| Crystal | Method | Remark | Result |
|---|---|---|---|
| amorphous germanium-tellurium-selenium (19 at.% Ge, 73 at.% Te and 8 at.% Se) | r²SCAN+rVV10 | a learned potential made the glass | dens. 5.307 g cm⁻³; Young's modulus E 16.938 GPa; mean coordination number 2.480; bond length (mean) 2.677 Å; energy of formation from the elements 0.049 eV per atom |
| amorphous germanium-selenium-sulfur (49 at.% Ge, 39 at.% Se and 12 at.% S) | r²SCAN+rVV10 | a learned potential made the glass | dens. 4.492 g cm⁻³; Young's modulus E 28.763 GPa; mean coordination number 2.947; bond length (mean) 2.448 Å; energy of formation from the elements -0.137 eV per atom |
| cobalt-boron metallic glass (76 at.% Co and 24 at.% B) | r²SCAN | a learned potential made the glass | dens. 8.295 g cm⁻³; mean coordination number 12.175; bond length (mean) 2.382 Å; energy of formation from the elements 0.016 eV per atom |
| amorphous nickel-zirconium-nitrogen (54 at.% Ni, 19 at.% Zr and 27 at.% N) | r²SCAN | a learned potential made the glass; the alloy has partly unmixed | mass density ρ_m 7.42 g cm⁻³ |
| a-Bi-Zr-Zn-O (cation ratio Bi:Zr:Zn = 56:27:17) | r²SCAN+rVV10 | a learned potential made the glass | dens. 7.271 g cm⁻³; Young's modulus E 61.710 GPa; average number of nearest neighbors per cation 5.157; bond length (mean) 2.184 Å; energy of formation from the elements -2.051 eV per atom |
| amorphous In46Sn28Zn18Ga8 oxide | r²SCAN+rVV10 | a learned potential made the glass | dens. 6.578 g cm⁻³; Young's modulus E 115.703 GPa; average number of nearest neighbors per cation 5.428; bond length (mean) 2.091 Å; energy of formation from the elements -1.771 eV per atom |
| a-Al2O3 | r²SCAN+rVV10 | a learned potential made the glass | volumetric mass density 3.18 g cm⁻³ |
| amorphous germanium-arsenic-tellurium (28 at.% Ge, 24 at.% As and 48 at.% Te) | a learned potential | - | dens. 5.166 g cm⁻³; atomic density 31.243 atoms/nm³; mean coordination number 2.886 |
| a-Nb-Ti-Zr-O (cation ratio Nb:Ti:Zr = 58:32:10) | r²SCAN+rVV10 | a learned potential made the glass | dens. 4.440 g cm⁻³; Young's modulus E 95.748 GPa; average number of nearest neighbors per cation 5.710; bond length (mean) 1.979 Å; energy of formation from the elements -3.050 eV per atom |
| a-In-Zn-Sn-Ga-O (cation ratio In:Zn:Sn:Ga = 57:22:13:8) | r²SCAN+rVV10 | a learned potential made the glass | mass density ρ_m 6.49 g cm⁻³ |
| a-SiTiOx (Si:Ti = 91:9) | r²SCAN+rVV10 | a learned potential made the glass | dens. 2.342 g cm⁻³; Young's modulus E 63.129 GPa; average number of nearest neighbors per cation 4.025; bond length (mean) 1.640 Å; energy of formation from the elements -2.985 eV per atom |
| amorphous germanium-antimony-tellurium-sulfur (8 at.% Ge, 19 at.% Sb, 18 at.% Te and 55 at.% S) | r²SCAN+rVV10 | a learned potential made the glass | mass density ρ_m 3.97 g cm⁻³ |
| amorphous Ge31Te50Se19 | r²SCAN+rVV10 | a learned potential made the glass | mass density ρ_m 5.09 g cm⁻³ |
| a-Hf26.6Al12.5O38.3N22.5 | r²SCAN+rVV10 | a learned potential made the glass | dens. 8.241 g cm⁻³; Young's modulus E 177.460 GPa; average number of nearest neighbors per cation 5.511; bond length (mean) 2.063 Å; energy of formation from the elements -2.806 eV per atom |
| a-Zn-In-Si-Hf-O (cation ratio Zn:In:Si:Hf = 35:26:26:13) | r²SCAN+rVV10 | a learned potential made the glass | mass density ρ_m 5.71 g cm⁻³ |
| amorphous Sb35Ge25Se40 | r²SCAN+rVV10 | a learned potential made the glass | dens. 5.258 g cm⁻³; Young's modulus E 28.419 GPa; mean coordination number 2.920; bond length (mean) 2.615 Å; energy of formation from the elements -0.063 eV per atom |